At the HSE level, 2H-GaAs (biaxial ε_∥ = -3%, (0001) plane) shows a calculated VBM–CBM gap of 1.18 eV. Experiment gives unstrained GaAs (phase not stated) a band gap of 1.4 eV (direct, absorption edge).
At the GGA-PBEsol level, orthorhombic BaSrHf2O6 (Amm2) shows a calculated min. direct gap of 3.785 eV.